First-principles data

gaseous FeCl(CO)4⁺, singlet, cation of: tetracarbonylchloroiron
functional: ωB97X-D3(BJ)
remark: a ground state's spin is unsure
Fe–Cl separation: 2.144 angstrom
minimum center–ligand bond length r(Fe–C): 1.837 angstrom
maximum Fe–C distance (central atom to ligand): 1.919 angstrom
minimum C-Fe-C angle: 93 degrees
widest angle at iron between two Fe–C bonds: 170 degrees
θ_min(C–Fe–Cl): 85 degrees

gaseous FeCl2(CO)⁻, quartet, anion of: carbonyldichloroiron
functional: ωB97X-D3(BJ)
distance from the iron centre to a ligand chlorine atom: 2.285 angstrom
Fe–C separation: 1.809 angstrom
bond angle ∠(C–Fe–Cl): 118 degrees
θ(Cl–Fe–Cl): 124 degrees

gaseous FeCl(CO)⁺, quintet, cation of: carbonylchloroiron
functional: ωB97X-D3(BJ)
Fe–Cl separation: 2.061 angstrom
Fe–C separation: 2.199 angstrom
bond angle ∠(C–Fe–Cl): 177 degrees